formula & space group & system & functional & remark & result \\
\hline
5-layer stack of WS2 in AbA BcB CbC BcB CbC stacking & - & stacking listed bottom to top, anions in uppercase & optB86b-vdW & not checked against measurements & valence band maximum relative to the vacuum above -5.344 eV; conduction band minimum relative to the vacuum above -4.248 eV \\
noncentrosymmetric orthorhombic Pca2₁ polymorph of HfO$_{2}$ & - & on a (011) polar-phase template at +2% epitaxial strain, each phase in its own minimum-energy orientation & r2SCAN+rVV10 & - & volume per cation site 33.91 Å³; mean in-plane stress (positive if tensile) 7.2 GPa \\
amorphous Al2O3 with 7.2 F per nm² & - & C atom (bonded to 3 H and C) of intact adsorbed EtSH, coverage 0.90 per nm² & r2SCAN+rVV10 & one small patch, and a learned potential made the glass; the surface is metastable, as it has a lower form; a bond of the surface opens & bond length C-H 1.09 Å; bond length C-C 1.51 Å; height above the adsorbate-free surface's top heavy atom 1.5 Å \\
Ga$_{2}$O$_{3}$ in the amorphous phase & - & O atom (bonded to 3 Ga; to 4 Ga without the defect; 3.66 Å from the defect) at an O vacancy (charge +2; the missing O was bonded to 2 Ga; nearest metals Ga at 2.4 Å, Ga at 2.7 Å, Ga at 3.0 Å, Ga at 3.3 Å and Ga at 3.5 Å) & HSE06 on r2SCAN geometries & such values missed their lab check; a learned potential made the glass & quadrupole coupling C_Q of ¹⁷O 5.32 MHz \\
hydrated C$_{5}$H$_{10}$NO$_{2}$S⁻ ion in solution & - & singlet; ligand, in any protonation state: L-methioninate & ωB97M-V/SMD//B3LYP-D4 with no outer waters & - & HOMO energy -8.409 eV; LUMO energy (may be a diffuse state) 1.007 eV; continuum solvation energy -296.2 kJ/mol; dipole moment (about the center of mass) 12.91 D \\
CH$_{3}$CCHCCH$_{2}$* on Al/Ir-terminated IrAl(110) & - & - & optB88-vdW//rev-vdW-DF2 & the same calculation in rev-vdW-DF2 missed its lab check & formation energy (against CH4(g) and H2(g)) 4.85 eV \\
SiO2 on Si3N4 & - & Si atom (bonded to 1 O at 1.57 Å and 3 N at 1.67 to 1.89 Å; 2.5 Å from the defect's centre; 0.4 Å into the amorphous Si3N4 from the interface) at an O vacancy (charge +2; 1.4 Å into the amorphous SiO2 from the interface) in a stack & r2SCAN ΔSCF on HSE06 geometries & atoms' shifts narrowly missed their lab check; one small model of the interface; the frozen core made Si's shifts 12% too large in test molecules & core-level Si 2p binding-energy shift (relative to the same atom without the defect) 1.28 eV \\
SiOCH model surface of methylated a-SiO$_{2}$ (2.8 Si-CH$_{3}$/nm², 1.4 OH/nm²) & - & NH3 adsorbed on a full inhibitor layer of (dimethylamino)trimethylsilane (bound by SiMe3(NMe2) + H* → SiC3H9* + C2H7N; 0.7 per nm²), A = 1.45 nm² per cell & r2SCAN+rVV10 & one patch of a glass that a learned potential made; the slab may have a lower form & shortest distance from the molecule's H to the surface's O 2.54 Å; net Bader charge of the adsorbed molecule 0.01 e \\
4H-SiC & - & Zn$_{\mathrm{i}}$ center, polytype 4H, total charge Q = +2 & HSE06 hybrid DFT & - & distance from Zn to C (the 4 nearest C) 1.94 Å; stretching force constant between Zn and C (the 4 nearest C) 11.6 eV/Å²; distance from Zn to Si (the 6 nearest Si) 2.34 Å; stretching force constant between Zn and Si (the 6 nearest Si) 8.1 eV/Å² \\
amorphous InGaZnO4 (cooled at 270 K/ps) & - & O atom (bonded to 1 In, 1 Ga and 2 Zn; 3.21 Å from the defect) at interstitial H (charge -1; as H on metal; nearest metals Ga at 1.5 Å, Zn at 2.5 Å, In at 2.6 Å, Zn at 2.9 Å and In at 3.3 Å) & LAK on r2SCAN geometries & such values missed their lab check; a learned potential made the glass; usually not the lowest form at this charge; the sign means little, as η is near 1 & quadrupole coupling C_Q of ¹⁷O -3.07 MHz \\
amorphous Ga-Zn-O with Ga:Zn = 1:2 & - & Ga atom (neighbours O at 1.82, 1.82 and 1.88 Å; H at 1.64 Å; nearest metal Zn at 2.80 Å; 1.64 Å from the defect) at an O vacancy holding two H (charge 0; as two H on metals; the missing O was bonded to 2 Ga and 1 Zn; nearest metals Ga at 1.8 Å, Zn at 2.0 Å, Zn at 2.5 Å, Zn at 2.6 Å and Zn at 3.5 Å) & r2SCAN ΔSCF & not checked against measurements; a learned potential made the glass; includes a lasting rearrangement of the glass & core-level Ga 2p binding-energy shift (relative to its element's mean in the defect-free film) -0.17 eV \\
intermetallic Hf$_{2}$Ni & I4/mcm, tetragonal & r2SCAN-optimized geometry & PBEsol + Boltzmann transport with a constant mean free path & the same calculation in r2SCAN missed its lab check; a component's sign depends on the scattering that is assumed & ordinary weak-field Hall coefficient at 295 K (negative if electron-like) (field along a) 3.08 ×10⁻¹⁰ m³/C; ordinary weak-field Hall coefficient at 295 K (negative if electron-like) (field along c) 6.08 ×10⁻¹⁰ m³/C; ordinary weak-field Hall coefficient at 295 K (negative if electron-like) (averaged over directions) 4.08 ×10⁻¹⁰ m³/C \\
Cu & Fm-3m, cubic & pair of substitutional molybdenum (replacing copper) and interstitial oxygen atoms, supercell of 108 sites, pair distance 4.12 Å, 1 shared host neighbour, O with 6 neighbouring Cu & PBEsol on rescaled r2SCAN geometries & not checked against measurements & binding energy (positive if they attract) 0.055 eV \\
La,Ti-codoped polar orthorhombic (Pca2_1) Hf$_{0.5}$Zr$_{0.5}$O$_{2}$ with La on 12.5% and Ti on 6.25% of the cation sites and compensating vacancies on 3.12% of the O sites & - & stress-free cell, one SQS of composition Hf$_{13}$Zr$_{13}$La$_{4}$Ti$_{2}$O$_{62}$, uniform +P to -P reversal, polar ↔ spacer layers & r2SCAN+rVV10 & not checked against measurements; includes an atom's hop to another site & switching barrier 40.9 meV per formula unit; energy of the reversed state relative to the start, with the dopants left in place 35.4 meV per formula unit; spontaneous polarization (half the charge switched along c) 40.3 μC/cm² \\
hydroxylated (0001) slab of wurtzite ZnO (bridging OH: 5.6 nm⁻²) & - & surface O atom (bonded to H and 2 Zn; 0.2 Å above the adsorbate-free surface's top heavy atom) beside the adsorbed product of the step O-GaEt2* + H2O → O-GaEt(OH)* + C2H6 (earlier: GaEt3 binds at O-H and loses Et as C2H6), 0.92 nm⁻² coverage & HSE06 ΔSCF on r2SCAN+rVV10 geometries & its lab check passed, but had no case like this; the slab has an unscreened polarization field; the slab's own field lowers the top's lines by roughly 0.2 eV against the substrate's; the product may have lower forms & core-level O 1s binding energy (from the vacuum level of the adsorbate-free surface, calibrated to one measured line) 534.47 eV; core-level O 1s binding-energy shift (relative to the substrate's own line) 1.35 eV \\
H-terminated Si(110) (except at the reaction site) & - & reaction F* + H* → HF(g) (recombinative desorption) at two bonded surface atoms (Si-F and Ge-H), in-plane supercell area of 1.25 nm² & HSE06-D3(BJ)//r2SCAN+rVV10 with a ωB97M-V cluster correction & not checked against measurements & reaction energy (to the separated products) 2.90 eV; reaction energy (to the adsorbed products, before desorption) 2.63 eV; desorption energy of the gaseous product 0.27 eV \\
tetragonal P42/nmc phase of HfO$_{2}$ with Gd (12.5% of cation sites) and Ti (6.25% of cation sites), charge-balanced by vacancies on 3.12% of the O sublattice & - & no applied stress, one SQS realization with cell contents Hf$_{26}$Gd$_{4}$Ti$_{2}$O$_{62}$ & r2SCAN+rVV10 & not checked against measurements; the tetragonal cell is distorted, and is tetragonal only on average; nearer to cubic than to tetragonal & mean optical permittivity 4.75 \\
gas-phase dissociation ZnH(NEt2)⁺ → Zn(NEt2) + H⁺ & - & - & ωB97M-V//ωB97X-D3(BJ) & not checked against measurements & dissociation energy at 0 K 9.65 eV \\
gas-phase EI fragmentation of Fe(allyl) giving [allyl]⁺ + Fe + 2e⁻ & - & - & r2SCAN-D4//ωB97X-D3(BJ) & not checked against measurements; a ground state's spin is unsure & thermochemical threshold energy at 0 K 10.00 eV \\
β-Si$_{3}$N$_{4}$(0001) with 6.0 OH/nm² and 6.0 NH/nm² & - & reaction OH* + Hacac → acac* + H2O (Hacac = acetylacetone (enol)), supercell area 1.50 nm², p$_{gas}$ = 10 Pa & transition-state theory on rev-vdW-DF2//r2SCAN+rVV10 & this method missed its lab check on sticking probabilities; the slab has a lower form & Arrhenius activation energy of the reaction from the adsorbed state (250 °C) 2.01 eV; log10 of the rate constant of the reaction from the adsorbed state in s⁻¹ (250 °C) -7.9; log10 of the reverse rate constant in s⁻¹ (250 °C) -2.5; log10 of the reaction probability per collision (250 °C) -19.4 \\
gas-phase reaction SiMe3(NEtMe) → SiMe2(NEtMe) + Me & - & - & a collision-limit estimate on PBE0-D3(BJ) & not checked against measurements & log10 of an upper bound on the high-pressure rate constant in s⁻¹ (200 °C) -21.4; log10 of an upper bound on the high-pressure rate constant in s⁻¹ (300 °C) -14.5; log10 of an upper bound on the high-pressure rate constant in s⁻¹ (400 °C) -9.6 \\
an As dangling bond (backed by three Ga) near the interface of HfO2 on GaAs(110) & - & 1.2 Å into the GaAs from interface 2, the lower (110) face of GaAs against HfO2, total charge 0, reaction: As• + H2 → As-H + H & r2SCAN+rVV10 & one path at one site in one model; the released atom ends up bonded, not free; not checked against measurements & energy of the initial state relative to the neutral dangling bond alone and H2 in the gas 0.28 eV; energy of the transition state relative to the neutral dangling bond alone and H2 in the gas 1.03 eV; energy of the final state relative to the neutral dangling bond alone and H2 in the gas 0.26 eV; reaction energy from separated reactants to separated products 1.64 eV \\
Cl⁻ formation from gas-phase SrCl by electron attachment with loss of atomic Sr & - & - & B2GP-PLYP-D3(BJ)//ωB97X-D3(BJ) & not checked against measurements & thermochemical threshold energy at 0 K 0.76 eV \\
Al(CH$_{3}$CH(CH$_{2}$)CH$_{3}$)F$_{2}$ adsorbate on RuAl(100) with Al termination & - & - & rev-vdW-DF2 & this method missed its lab check on binding energies & harmonic free energy of adsorption at 10 Pa (200 °C) -1.16 eV; harmonic free energy of adsorption at 10 Pa (300 °C) -0.87 eV; harmonic free energy of adsorption at 10 Pa (400 °C) -0.59 eV \\